We ran PET-OMat-S (machine-learned potential) on Y3Pd2Al in No. 123 and found that its lowest zone-centre optic mode frequency (negative when imaginary) is 64.15 1/cm.
We ran PET-OMat-S (machine-learned potential) on Zn2SnPbSb4 in No. 82 (external pressure of 3 GPa) and found that its lowest zone-centre optic mode frequency (negative when imaginary) is 32.48 1/cm.
We ran rev-vdW-DF2 on 1T-TaSe2 in P-3m1 (+1.6% uniaxial strain along [11-20], other dimensions held) and found that its lowest zone-centre optic mode frequency (negative when imaginary) is 144.9 1/cm.
When Pd3Zn in No. 221 is calculated with HSE12, the lowest zone-centre optic mode frequency (negative when imaginary) is 131.1 1/cm.
When BaIn2Ga2 in No. 139 is calculated with r2SCAN, the lowest zone-centre optic mode frequency (negative when imaginary) is 49.25 1/cm.
We ran PET-OMat-S (machine-learned potential) on Sr2PCl in No. 166 and found that its lowest zone-centre optic mode frequency (negative when imaginary) is 77.06 1/cm.
We ran PBEsol on ordered KTe0.5Se1.5 in No. 9 and found that its lowest zone-centre optic mode frequency (negative when imaginary) is 43.55 1/cm, its average high-frequency dielectric constant is 5.396 and its orientationally averaged refractive index in the long-wavelength limit is 2.323.
We ran PBEsol on Ca4Au4Bi3As in No. 44 and found that its lowest zone-centre optic mode frequency (negative when imaginary) is -36.17 1/cm.
When ordered Sc0.5Al0.5N in No. 160 (under uniaxial strain of +1% in the [0001] direction) is calculated with PBEsol, the lowest zone-centre optic mode frequency (negative when imaginary) is 159.6 1/cm, the mean phonon thermal conductivity κph at a temperature of 300 K is 75.21 W/mK, the κL perpendicular to c at 300 K is 89.07 W/mK, the lattice thermal conductivity parallel to c (300 K) is 47.49 W/mK and the average lattice thermal conductivity of the isotopically pure crystal at 300 K is 75.26 W/mK.
When Fr2Cs3RbH6 in No. 8 is calculated with PBEsol, the lowest zone-centre optic mode frequency (negative when imaginary) is 28.20 1/cm, the average high-frequency dielectric constant is 3.418 and the orientationally averaged refractive index in the long-wavelength limit is 1.849.
We ran r2SCAN on chalcopyrite CuBSe2 in I-42d (-4.5% uniaxial strain along [001]) and found that its lowest zone-centre optic mode frequency (negative when imaginary) is 70.61 1/cm, its mean phonon thermal conductivity κph at a temperature of 300 K is 5.402 W/mK, its κL perpendicular to c at 300 K is 5.165 W/mK, its lattice thermal conductivity parallel to c (300 K) is 5.875 W/mK and its average lattice thermal conductivity of the isotopically pure crystal at 300 K is 5.631 W/mK.
When unstrained MoO3 (Pnma) is measured, the electronic permittivity is 5.7. We ran r2SCAN on β′-molybdenum trioxide (under +2.25% shear between [010] and [001]) (remark: doubtful: the cell may not be fully relaxed) and found that its lowest zone-centre optic mode frequency (negative when imaginary) is 36.91 1/cm and its average high-frequency dielectric constant is 5.479.
When ordered Ta0.625Nb0.375 in No. 123 is calculated with PET-OMAD-S (machine-learned potential), the lowest zone-centre optic mode frequency (negative when imaginary) is 32.01 1/cm.
When Pd2Cu3In3 in No. 189 (with the lattice vectors of Pd2Au3In3) is calculated with r2SCAN, the lowest zone-centre optic mode frequency (negative when imaginary) is 48.62 1/cm.
When HgPb2Cl4 in No. 12 is calculated with PET-OMAD-S (machine-learned potential), the lowest zone-centre optic mode frequency (negative when imaginary) is 11.61 1/cm.
We ran PBEsol on ordered Mg0.25Cd0.75S in No. 215 (-2.4% biaxial strain parallel to (001)) and found that its lowest zone-centre optic mode frequency (negative when imaginary) is 50.30 1/cm.
We ran PBEsol on YTi2N3 in No. 139 (with the lattice vectors of YZr2N3) and found that its lowest zone-centre optic mode frequency (negative when imaginary) is -98.84 1/cm.
When Sn2GeSe3 in No. 156 (+0.8% biaxial strain parallel to (11-20)) is calculated with PBEsol, the lowest zone-centre optic mode frequency (negative when imaginary) is 16.87 1/cm.
We ran rigid-ion Morse (force field) on magnesium orthogermanate in No. 74 and found that its lowest zone-centre optic mode frequency (negative when imaginary) is 154.0 1/cm.
We ran PBEsol on Ga3BP4 in R3m (+2% uniaxial strain along [0001]) and found that its lowest zone-centre optic mode frequency (negative when imaginary) is 69.75 1/cm.
When lonsdaleite silicon (under +4.5% shear between [1-100] and [0001]) is calculated with PBEsol, the lowest zone-centre optic mode frequency (negative when imaginary) is 92.86 1/cm.
We ran HSE06 on Sb2OSeS in No. 1 and found that its lowest zone-centre optic mode frequency (negative when imaginary) is 36.82 1/cm.
When Ga5B3N6As2 in No. 156 is calculated with MACE-MPA-0 (machine-learned potential), the lowest zone-centre optic mode frequency (negative when imaginary) is 27.88 1/cm.
We ran CHGNet 0.3.0 (machine-learned potential) on Sn2TiO4 in P42/mbc and found that its lowest zone-centre optic mode frequency (negative when imaginary) is 44.47 1/cm.
When CdRuPdIn in F-43m is calculated with r2SCAN, the lowest zone-centre optic mode frequency (negative when imaginary) is 144.2 1/cm.
When Zn2SnGeAs4 in No. 82 is calculated with PBEsol, the lowest zone-centre optic mode frequency (negative when imaginary) is 62.28 1/cm, the mean phonon thermal conductivity κph at a temperature of 300 K is 14.27 W/mK, the κL perpendicular to c at 300 K is 14.13 W/mK, the lattice thermal conductivity parallel to c (300 K) is 14.53 W/mK and the average lattice thermal conductivity of the isotopically pure crystal at 300 K is 14.60 W/mK.
We ran r2SCAN on CuGaSTe in No. 24 and found that its lowest zone-centre optic mode frequency (negative when imaginary) is 59.97 1/cm.
We ran HSE06 on chromium diboride in No. 166 and found that its lowest zone-centre optic mode frequency (negative when imaginary) is 288.2 1/cm.
When In5GaAs3PSb2 in No. 1 is calculated with PBEsol, the lowest zone-centre optic mode frequency (negative when imaginary) is 39.90 1/cm.
We ran HSE06 on Al2BiSbO8 in No. 65 and found that its lowest zone-centre optic mode frequency (negative when imaginary) is 109.0 1/cm.
We ran r2SCAN on HfGeO4 in I41/a and found that its lowest zone-centre optic mode frequency (negative when imaginary) is 143.5 1/cm, its mean phonon thermal conductivity κph at a temperature of 300 K is 12.67 W/mK, its κL perpendicular to c at 300 K is 13.99 W/mK, its lattice thermal conductivity parallel to c (300 K) is 10.04 W/mK and its average lattice thermal conductivity of the isotopically pure crystal at 300 K is 12.80 W/mK.
We ran PBEsol on BeCd3STe3 in No. 156 and found that its lowest zone-centre optic mode frequency (negative when imaginary) is -142.5 1/cm.